Calculated properties

PBEsol on r2SCAN+rVV10 geometries predicts that an isolated slab with 6 metal-atom layers built from bulk ferroelectric Pca21 HfO<sub>2</sub> in the (100) orientation (c-axis polarization, clean 1×2 cell, 1 substitutional Y on Hf and 1 interstitial H per 51 Å² cell, dopants in the surface layer of cations) (remark: not checked against measurements; the doped film is only metastable) has a solution energy (taking up bixbyite Y2O3 and H2O and giving off monoclinic HfO2) of -1.415 eV per Y and a change on doping in the vacuum-level step (face near the dopants minus far face) of -1.31 eV.

GGA-PBEsol gives polar orthorhombic (Pca21) HfO2 with La on 6.25% of the cation sites and compensating vacancies on 1.56% of the O sites ((001) film at -1% biaxial strain, one quasi-random Hf30La2O63 cell, uniform polarization reversal with oxygen crossing the cation planes, through Pbcm) (remark: not checked against measurements) a switching barrier of 151.4 meV per formula unit, an energy of the reversed state relative to the start, with the dopants left in place of 4.8 meV per formula unit and a spontaneous polarization (half the charge switched along c) of 66.1 μC/cm².

r²SCAN predicts that a Ga atom (bonded to 5 O at 1.82 to 2.03 Å) in gallium zinc oxide (amorphous, 2 Ga per 1 Zn) (defect-free, melt-quenched sample 3) (remark: such values missed their lab check; a learned potential made the glass) has a quadrupole coupling C_Q of ⁷¹Ga of -12.3 MHz and a field-gradient asymmetry η of 0.73.

GGA-PBEsol gives diffusion of the pair of substitutional Cl and a vacancy on Al sites along the coincidence interface of Al3Sc(111) with Ta-terminated WC-type TaN(0001) (matched at 1:4 surface cells, rotated by 0°, TaN strained by -1.6% and -1.6%) (remark: the same calculation in r2SCAN missed its lab check; an idealized interface) a segregation energy from the same defect in bulk Al3Sc (negative if bound) of 0.09 eV.

PBEsol + Landauer transport gives Co substituting for Ni at the Σ9 (221)[1-10] symmetric tilt grain boundary in CsCl-type NiAl (1.35 solute atoms per nm²) (remark: the same calculation in r2SCAN missed its lab check on pure metals' clean boundaries; a lower structure may exist; the solute hardly binds there; the solute's site lies off the boundary plane; what a magnetic solute adds depends strongly on the functional; the functionals differ on the solute's moment; may not be converged; its magnetic state is unsure) a specific resistance of one spin channel alone (spin up) of 2.12 fΩ m² and a specific resistance of one spin channel alone (spin down) of 2.12 fΩ m².

r2SCAN+rVV10 gives wurtzite GaN with Ca on 16.7% of the cation sites and Si on 16.7% of the cation sites ((0001) film at 0% biaxial strain, one quasi-random Ga32Ca8Si8N48 cell) (remark: not checked against measurements) a longitudinal sound speed along c at open circuit of 7.62 km/s.

RPBE on rescaled r2SCAN geometries gives the phosphorus interstitial (P<sub>i</sub>) in cubic trinickel aluminide (Pm-3m, cubic) (at 1 bar P2, assuming no compound formation) (remark: not checked against measurements; run without spin, though r2SCAN would give the crystal moments; beyond the dilute limit, so only a formal value) a log10 of the solubility in P atoms per host atom (100 °C) of -0.6.

rev-vdW-DF2 predicts that an ordered monolayer of the amine C6H7N (R-NH2 → RNH2*, R = phenyl) on bare MgO(100) surface (3.79 molecules/nm², 2 per cell) (remark: not checked against measurements) has a reaction energy per molecule (from the uncoated surface and the gas, negative if favourable) of -0.92 eV and a reaction energy per area (from the uncoated surface and the gas, negative if favourable) of -3.5 eV/nm².

PBEsol on r2SCAN geometries gives vacancy-assisted bismuth migration in hexagonal tungsten carbide (P-6m2, hexagonal) (C-site substitutional–vacancy pair, vacancy also on the C site) (remark: the same calculation in r2SCAN missed its lab check) an activation energy of diffusion at a fixed vacancy concentration of 3.80 eV.

HSE06 on r2SCAN+rVV10 geometries predicts that polar Pca2₁ HfO<sub>2</sub> containing Ho on 18.8% of cation sites together with compensating O-site vacancies on 4.69% of O sites (no applied stress, one SQS realization with cell contents Hf<sub>26</sub>Ho<sub>6</sub>O<sub>61</sub>) (remark: not checked against measurements; the polar phase is strongly distorted; 4f levels left out) has a calculated band gap (counting any defect levels) of 5.54 eV.

r2SCAN+rVV10 gives Pca2₁ Hf<sub>0.5</sub>Zr<sub>0.5</sub>O<sub>2</sub> with La on 12.5% and Mo on 6.25% of the cation sites (no applied stress, one SQS realization with cell contents Hf<sub>13</sub>Zr<sub>13</sub>La<sub>4</sub>Mo<sub>2</sub>O<sub>64</sub>) a density of 7.786 g/cm³ and an effective polar phonon frequency of 268 cm-1.

HSE06 ΔSCF predicts that a Si atom (bonded to 3 Si at 2.34 to 2.44 Å; 2.1 Å from the defect's centre; 4.9 Å into the Si0.75Ge0.25 from the interface) at a Ge vacancy (charge -2; 6.3 Å into the Si0.75Ge0.25 from the interface) in a stack of SiO<sub>2</sub> on Si<sub>0.75</sub>Ge<sub>0.25</sub>(001) biaxially strained to the Si lattice constant (remark: atoms' shifts narrowly missed their lab check; one small model of the interface; the alloy is an ordered stand-in; the frozen core made Si's shifts 12% too large in test molecules; not converged with the cell's size) has a core-level Si 2p binding-energy shift (relative to the mean line inside the Si0.75Ge0.25 without the defect) of -1.14 eV.

r2SCAN+rVV10//rev-vdW-DF2 gives SiH<sub>3</sub>Cl* dissociation into SiH<sub>2</sub>Cl* and H* on Si-terminated TaSi<sub>2</sub>(10-12) with 15.7 preadsorbed F atoms per nm² (A = 1.53 nm²) (remark: the same calculation in rev-vdW-DF2 missed its lab check on clean surfaces' barriers; the layer has a lower arrangement that the search missed; the surface itself rearranges; counts from the reactant's rearranged layer; the top may be too high, as its layer is in a higher form than the reactant's; the search may have missed a lower arrangement of the layer; may include a further rebuilding of the surface; the saddle is mainly another motion than the bond's breaking) an energy of the transition state relative to the gas-phase reactant of 0.59 eV.

r2SCAN ΔSCF on r2SCAN+rVV10 geometries predicts that an O atom (in C9H17N2O3Zr; bonded to O and C; accepting an H bond from O) of the adsorbed product of the step O-Zr(C5H5)(NMe2)2* + O3 → O-Zr(C5H5)(NMe2)(NMeCH2-OOOH)* (earlier: ZrCp(NMe2)3 binds at O-H and loses NMe2 as HNMe2) on α-cristobalite SiO<sub>2</sub>(101) slab with single (Q3) silanols at a coverage of 4.9 nm⁻² (coverage 0.61 × 10¹⁴ cm⁻²) (remark: not checked against measurements; the product may have lower forms) has an initial-state part of the O 1s shift (relative to O bonded to O in gaseous O3) of -0.62 eV.

ωB97M-V/SMD//B3LYP-D4 gives H<sub>2</sub>O(aq) + Ga(OH)<sub>2</sub>(NHGaF<sub>2</sub>(H<sub>2</sub>O))(H<sub>2</sub>O)(aq) → Ga(OH)<sub>2</sub>(NH<sub>2</sub>)(H<sub>2</sub>O)(aq) + GaF<sub>2</sub>(OH)(H<sub>2</sub>O)(aq) (1 M undissociated species in pure water, implicit solvent only) (remark: checked against only a few measurements) a Gibbs energy of reaction at 25 °C of -3.0 kJ/mol and an electronic energy of reaction of 23.9 kJ/mol.

r2SCAN+rVV10 predicts that Li-doped m-Hf<sub>0.5</sub>Zr<sub>0.5</sub>O<sub>2</sub> (P21/c), 6.25 cat% Li, with 4.69% compensating O vacancies (no applied stress, one SQS realization with cell contents Hf<sub>15</sub>Zr<sub>15</sub>Li<sub>2</sub>O<sub>61</sub>) (remark: not checked against measurements; the polar phase is strongly distorted) has an energy relative to the polar Pca21 phase of -30.3 meV per formula unit.